First-principles data

MgGa2Sb2 (R-3m) by WC -> E_f -0.1 eV/atom